| formula | space group | functional | remark | result |
|---|---|---|---|---|
| AlMgS4Sc | Imma | r²SCAN shifted to the HSE06 gap | - | refractive index at long wavelengths 2.36; electronic permittivity 5.56; refractive index at 589 nm 2.51; birefringence at long wavelengths 0.030; birefringence at 589 nm 0.024; onset of direct absorption at 1 per μm 2.84 eV |
| AlScZn | Imma | r2SCAN meta-GGA | - | interband ε2 (0.5 eV) 61; interband ε2 (0.75 eV) 36; interband ε2 (1 eV) 24; interband ε2 (1.25 eV) 17; interband ε2 (1.5 eV) 21; interband ε2 (2 eV) 15 |
| CuSnTe2 | P2/m | r²SCAN+rVV10 | - | reflectance (450 nm) 46 %; reflectance (550 nm) 48 %; reflectance (633 nm) 44 %; reflectance (650 nm) 43 % |
| CoPt12Cu3 | P4/mmm | r2SCAN meta-GGA | - | net magnetic moment 0.00 μB per atom |
| Pb2Se4Si | P2_1/c | r²SCAN+rVV10 shifted to the HSE06 gap | - | refractive index at long wavelengths 2.92; electronic permittivity 8.52; refractive index at 589 nm 3.30; birefringence at long wavelengths 0.092; birefringence at 589 nm 0.124; onset of direct absorption at 1 per μm 2.50 eV |
| CaF6Pt | C2/m | r²SCAN with spin–orbit coupling | - | valence spin splitting 0.00 meV; valence spin splitting coefficient α 0.00 eV Å; conduction spin splitting 0.00 meV; conduction spin splitting coefficient α 0.00 eV Å |
| C26H24N2NiO2S4 | P-1 | r2SCAN meta-GGA | - | r2SCAN gap without the coupling 1.81 eV |
| Ba2CeNiO5 | Cmc2_1 | r²SCAN+U | - | hole mass (along a) 1.8 m_e; hole mass (along c) 9.8 m_e |
| As2CaCoRh | I-4m2 | r2SCAN meta-GGA | - | quadrupole coupling size (As) 90.8 MHz; highest NQR line (As) 45.5 MHz |
| AlMgSr | Imma | r2SCAN meta-GGA | metallic, and in good metals electrons carry most of the heat | bulk over shear modulus 1.36; longitudinal sound speed 5.09 km/s; transverse sound speed 3.10 km/s; mean sound speed 3.43 km/s; Debye temperature 340 K; minimum lattice thermal conductivity 0.70 W/(m K) |
| C21H15BrO | Cc | r²SCAN+rVV10 | - | quadrupole coupling size (Br) 542 MHz; highest NQR line (Br) 271 MHz |
| B6GdH24K3 | P2_1/c | r2SCAN meta-GGA | - | site moments (Gd) 6.87 μB |
| CoPTe | Pmn21 | r2SCAN meta-GGA | - | interband onset 0.91 eV; sunlight absorbed by an opaque piece 50 %; daylight through a 10 nm film 17 %; width of hyperbolic range 0.00 eV; mean interband ε2 from 800 to 2500 nm 5.7 |
| Cl4Rb2Ti | I4/mmm | r²SCAN+U+rVV10 shifted to the HSE06 gap | - | refractive index at 589 nm (across c) 1.71; refractive index at 589 nm (along c) 1.70 |
| AsSTe2Y4 | P2/m | r²SCAN+rVV10 | - | field gradient Vzz (As) 0.67 ×10²¹ V/m²; field gradient's asymmetry (As) 0.77; quadrupole coupling size (As) 5.01 MHz; highest NQR line (As) 2.74 MHz; field gradient Vzz (S) 0.49 ×10²¹ V/m²; field gradient's asymmetry (S) 0.53 |
| CaPu2S6Tl3 | C2/m | r²SCAN+rVV10 | - | nearest neighbours (Pu–S) 2.73 Å; nearest neighbours (Ca–S) 2.82 Å; nearest neighbours (Tl–S) 3.18 Å |
| CsCuGd2S3Se | Cmcm | HSE06 hybrid DFT | - | calculated least direct gap 2.11 eV |
| C4H5N3S | P-1 | r²SCAN+rVV10 | - | mean Bader charge (C) 0.79 e; mean Bader charge (H) 0.16 e; mean Bader charge (N) -1.37 e; mean Bader charge (S) 0.13 e |
| Ba2In2MgP4 | C2/m | r²SCAN+rVV10 | - | electron mass (along b) 0.29 m_e; electron mass (at 28° from the normal to the ab plane) 0.31 m_e; electron mass (at 7° from [10−1]) 1.9 m_e |
| Ba2GaIr | R3m | r²SCAN+rVV10 | - | interband ε2 (3 eV) 6.8; interband ε2 (5 eV) 3.3 |
| CCa2IrZn | P4/mmm | r2SCAN meta-GGA | - | states at Fermi level with spin-orbit coupling 0.44 per eV per atom; cohesive energy with spin-orbit coupling 4.26 eV/atom |
| Y6SnSe3S2 | C2/m | r2SCAN meta-GGA | - | permittivity at 633 nm (ε1) -0.49; permittivity at 633 nm (ε2) 6.5 |
| HfSeTe | P2_1/m | r²SCAN+rVV10 | - | mean Bader basin volume (Hf) 13.9 Å³; mean Bader basin volume (Te) 38.8 Å³; mean Bader basin volume (Se) 33.2 Å³ |
| AuPPd5 | P4/mmm | r2SCAN meta-GGA | - | nearest neighbours (Pd–P) 2.41 Å; nearest neighbours (Pd–Au) 2.78 Å |
| AlSiTi | Cmcm | r2SCAN meta-GGA | - | quadrupole coupling size (Al) 2.75 MHz; highest NQR line (Al) 0.822 MHz; field gradient Vzz (Si) 4.02 ×10²¹ V/m²; field gradient's asymmetry (Si) 0.72 |
| AsCuGeHf | P4/nmm | r2SCAN meta-GGA | - | quadrupole coupling size (Cu) 7.57 MHz; highest NQR line (Cu) 3.78 MHz; field gradient Vzz (Ge) -14.5 ×10²¹ V/m²; field gradient's asymmetry (Ge) 0.00; quadrupole coupling size (Ge) 68.5 MHz; highest NQR line (Ge) 11.4 MHz |
| AlCu2GaO7Sr2 | Ima2 | r²SCAN+U | - | volume 12.3 Å³ per atom |
| BrOTi | Pmmn | r²SCAN+U+rVV10 | - | field gradient Vzz (Ti) -1.56 ×10²¹ V/m²; field gradient's asymmetry (Ti) 0.46; quadrupole coupling size (Ti) 9.30 MHz; highest NQR line (Ti) 1.95 MHz; field gradient Vzz (O) -1.91 ×10²¹ V/m²; field gradient's asymmetry (O) 0.45 |
| Al3V12W | Pmmm | r2SCAN meta-GGA | - | nearest neighbours (V–V) 2.26 Å; nearest neighbours (V–Al) 2.66 Å; nearest neighbours (V–W) 2.67 Å |
| LaYSc6 | P-6m2 | r2SCAN meta-GGA | - | unscreened plasma energy of free electrons 2.23 eV; least unscreened plasma energy over polarisations 1.66 eV; lowest plasmon 7.82 eV; plasmonic quality −ε1/ε2 at 633 nm 0.03; sunlight absorbed by an opaque piece 42 %; daylight through a 10 nm film 22 % |
| vendidaite (Al2(SO4)(OH)3Cl·6H2O) | - | r²SCAN+rVV10 | - | mean Bader charge (Al) 2.61 e; mean Bader charge (H) 0.64 e; mean Bader charge (S) 4.09 e; mean Bader charge (Cl) -0.72 e; mean Bader charge (O) -1.40 e |
| Al9Nb3Ti4 | P4/mmm | r2SCAN meta-GGA | - | nearest neighbours (Al–Al) 2.81 Å; nearest neighbours (Ti–Al) 2.81 Å; nearest neighbours (Ti–Nb) 2.81 Å |